DFT results

When a (001) film of CaPtH4 (about 10 Å thick (on the ordered crystal's own axes), with Br for the outermost H) is calculated with HSE12 (remark: doubtful: this k-mesh is coarse for a metal), the work function is 3.26 eV.